Simulation summary

Task: estimate the r²SCAN on r²SCAN+rVV10 geometries result for a B atom (in BCl2; bonded to 2 Cl, and to N of the surface) of reacted BCl3 (split into BCl2 (on N) and Cl (on Ga)) on bare (10-10) face of GaN (adsorption density 1.01 nm⁻²) (remark: other products may be lower).
Answer: Bader effective charge of boron in the ground state 2.11 e

Q: What does scalar-relativistic r²SCAN give for a free pair of neutral thallium and lead atoms (pair potential normalized to the Coulomb repulsion of the bare nuclei, lowest electronic state obtained) (remark: not checked against measurements)?
A: The screening function at an interatomic distance of 1 Å is 0.00449 and the screening function at an interatomic distance of 1.1 Å is 0.00318.

Task: estimate the rev-vdW-DF2 result for atomic O adsorbed on Mo(110) precovered with 7.1 CO per nm² (1.12 nm² cell).
Answer: closest O(ads)–Mo(surf) contact 2.03 Å

Q: What does r²SCAN ΔSCF on HSE06 geometries give for the mean line of the regular O atoms inside the amorphous HfO2 in a stack of HfO2/SiO2/Si(001) structure with nitridation of the SiO2 layer (remark: one small model of the interface; includes this model's interface dipole)?
A: The depth of the O 1s core level below the Si valence band maximum, calibrated using one measured XPS peak is 530.84 eV.

Q: What does HSE06 ΔSCF on r²SCAN+rVV10 geometries give for a surface O atom (bonded to Si, and to Ir of the adsorbate; accepting an H bond from O; 0.5 Å below the adsorbate-free surface's top heavy atom) beside the adsorbed product of the step O-H* + Ir(EtCp)(cod) → O-Ir(cod)* + EtCpH (cod = 1,5-cyclooctadiene) on (101)-oriented α-cristobalite SiO2 with a single-silanol surface concentration of 4.9 × 10¹⁴ cm⁻² (adsorption density 0.61 nm⁻²) (remark: its lab check passed, but had no case like this; the product may have lower forms)?
A: The O 1s binding energy (referenced to the vacuum level of the adsorbate-free surface, calibrated to one measured line) is 535.85 eV and the O 1s core-level shift with respect to the substrate line is -2.11 eV.

Task: estimate the PBEsol ΔSCF on r²SCAN+rVV10 geometries result for a C atom (in C2H2F3O2; bonded to 3 F and C) of reacted CF3COOH (turned into C2H2F3O2 (with H from the slab, on Ru)) on Ru(0001) surface with a monolayer of hydrogen adsorbed at fcc hollow sites (adsorption density 0.99 nm⁻²) (remark: its lab check passed, but had no case like this; other products may be lower).
Answer: Fermi-referenced C 1s XPS binding energy calibrated to a single measured peak 291.77 eV

Q: What does r²SCAN+rVV10 give for the reaction N-H* + N-SiH2(NEt2)* → (N)2SiH2* + HNEt2 (later ligand exchange; following N-H* + SiH2(NEt2)2 → N-SiH2(NEt2)* + HNEt2; the grafted Si is bonded to one NH of the surface) on β-phase Si3N4(0001) with surface group densities of 6.0 nm⁻² (NH2) and 6.0 nm⁻² (NH) (lateral cell area of 1.50 nm²)?
A: The Si–N distance for the bond formed in the reaction, in the product is 1.76 Å and the H–N distance for the bond formed in the reaction, in the product is 1.01 Å.

Q: What does r²SCAN with HSE06 band edges + a polaron self-interaction correction give for substitutional tin on the niobium site in trigonal lithium niobate (remark: the host's gap is unsure; the carriers probably lie mostly on the host's atoms; this method missed its lab check)?
A: The (0/3+) thermodynamic transition level above the valence band edge is 0.95 eV, the (0/3+) thermodynamic transition level below the conduction band edge is 4.08 eV, the (−/0) thermodynamic transition level above the valence band edge is 1.22 eV and the (−/0) thermodynamic transition level below the conduction band edge is 3.81 eV.

Task: estimate the RPBE//rev-vdW-DF2 result for the elementary step CN_ads → C_ads + N_ads at the Si-terminated NiSi2(111) surface (remark: not checked against measurements).
Answer: reaction energy relative to isolated adsorbed species, without coadsorbate interactions 2.20 eV

Q: What does PBEsol + Landauer transport give for the Σ3 (112)[1-10] symmetric tilt grain boundary in rock-salt TiN (remark: the same calculation in r2SCAN missed its lab check on pure metals' clean boundaries)?
A: The Sharvin-corrected specific resistance is 1.27 fΩ m², the ⟨R⟩, average electron reflection probability is 61.9 % and the Landauer–Büttiker conductance per unit area is 0.4884 ×10¹⁵ S/m².

Q: What does GGA-PBEsol give for the band of the Si-O stretch of OH bonded to Si (the lower in wavenumber of 2 such; 2 modes per cell) on amorphous Si2N2O with 1.7 NH2, 3.4 OH and 3.4 NH per nm² (1.2 nm² cell) (remark: one small patch, and a learned potential made the glass)?
A: The average length of the stretching bonds is 1.641 Å.

Q: What does r²SCAN give for a-In-Ga-Zn-O (In:Ga:Zn = 1:1:4) containing an O_i defect (at a site where it rests at charge 0 as a peroxide ion, with O bonded to Zn at 2.03 Å, Zn at 2.10 Å, Zn at 2.11 Å, and O bonded to Zn at 1.96 Å, In at 2.26 Å) (remark: a learned potential made the glass; not checked against measurements, and a related check on crystals missed; the RPA puts such levels lower in energy; one site in one model)?
A: The (2−/0) thermodynamic transition level below the conduction band edge is 0.55 eV.

Task: estimate the ωB97X-D3(BJ) result for gaseous PS2 (name: phosphorus disulfide).
Answer: E_ZPE 0.103 eV

Task: estimate the r²SCAN+rVV10 result for a vacuum-separated HfO2 (101) slab containing 6 cation planes and constructed from the non-centrosymmetric orthorhombic structure (space group Pca2_1) (without surface passivation, polar axis along [001]) (remark: not checked against measurements; it may have no barrier to the lower form; only metastable).
Answer: E_vac at the face with positive polarisation charge referenced to E_vac at the face with negative polarisation charge -2.09 eV

Task: estimate the ωB97M-V//ωB97X-D3(BJ) result for the gas-phase dissociation AlH2(OtBu) → AlH(OtBu) + H (remark: not checked against measurements).
Answer: 0 K bond dissociation energy 3.65 eV

Task: estimate the r²SCAN+rVV10 result for the reaction SiH2Cl2(g) → SiHCl2* + H* (dissociative adsorption) at the two atoms of one dimer (bare Si and bare Si) on clean Si0.5Ge0.5(001)-2×1, strained to the lattice of Si (−2.0%) (2.36 nm² cell) (remark: one random arrangement of the alloy).
Answer: difference in zero-point energy between the transition state and the adsorbed state -0.02 eV, ΔE_ZPE of the TS with respect to the separated reactants -0.01 eV, zero-point energy correction to the adsorption energy before reaction 0.01 eV and zero-point energy correction to the reaction energy from the separated reactants to the product 0.02 eV

Task: estimate the ωB97M-V//ωB97X-D3(BJ) result for the gas-phase dissociative ionization e⁻ + CMe → C + CH3⁺ + 2 e⁻ (remark: not checked against measurements).
Answer: 0 K thermochemical limit for the reaction 13.53 eV

Task: estimate the HSE06 + a hydrogenic model with r²SCAN's band mass result for substitutional phosphorus on the gallium site in ZnInGaO4 (indium gallium zinc oxide) [R3m] (remark: the host's gap may be too narrow).
Answer: (+/2+) thermodynamic transition level above the valence band edge 2.93 eV, (+/2+) thermodynamic transition level below the conduction band edge 0.11 eV, (0/+) thermodynamic transition level above the valence band edge 3.01 eV and (0/+) thermodynamic transition level below the conduction band edge 0.03 eV

Q: What does transition-state theory on PBE0-D3(BJ) give for the gas-phase reaction Si(NMe2)3(StBu) → Si(NMe2)3(SH) + Me2C=CH2 (remark: not checked against measurements)?
A: The decadic logarithm of k∞ in s⁻¹ at a temperature of 200 °C is -9.1, the decadic logarithm of k∞ in s⁻¹ at a temperature of 300 °C is -5.1 and the decadic logarithm of k∞ in s⁻¹ at a temperature of 400 °C is -2.2.

Q: What does PBEsol on rescaled r²SCAN geometries give for cleavage along a (110) plane decorated with H interstitials in Cu (copper) [Fm-3m] (2.77 H atoms/nm² (1 per 4 primitive surface cells), charge-neutral supercell, cleaved between atomic layers 1.26 Å apart) (remark: not checked against measurements)?
A: The relaxed cleavage energy (sum over both faces) is 3.61 J m⁻².

Q: What does GGA-PBEsol give for wurtzite Al0.83Sc0.17N doped with 12.5% La on the cation sites (zero stress, one Al34Sc8La6N48 special quasirandom structure (SQS))?
A: The basal-plane static dielectric constant at fixed strain is 12.00 and the ε_zz (static, z ∥ c) at constant strain is 15.69.

Task: estimate the r²SCAN result for a single Si self-diffusion hop by the vacancy mechanism in PdSi (palladium monosilicide) [Pnma] (hop length 3.54 Å, hop vector (-0.5, 0, 0.36) in units of the lattice vectors a, b, c) (remark: not checked against measurements).
Answer: activation barrier for the jump 1.52 eV

Task: estimate the LAK on r²SCAN geometries result for an O atom (bonded to 1 In and 2 Ga; 3.13 Å from the defect) at an O vacancy holding two H (charge +2; as one H on metal and a hydroxyl; the missing O was bonded to 3 Ga; nearest metals Ga at 1.8 Å, Ga at 2.4 Å, Ga at 2.8 Å, Ga at 2.9 Å and Ga at 3.1 Å) in amorphous mixed oxide of indium, gallium and zinc in the atomic proportions 1:4:1 (remark: such values missed their lab check; a learned potential made the glass).
Answer: C_Q (e²qQ/h) of ¹⁷O 4.86 MHz

Q: What does r²SCAN give for Cr on Al's site at the antiphase boundary on (112) in RuAl [Pm-3m] (with a shift of 1/2[11-1], after sliding sideways from the ideal structure) (remark: this method probably overstates the magnetism)?
A: The magnetic moment of Cr at the site nearest the fault plane is 2.09 μ_B and the m_Cr away from the fault (bulk-like site) is 2.01 μ_B.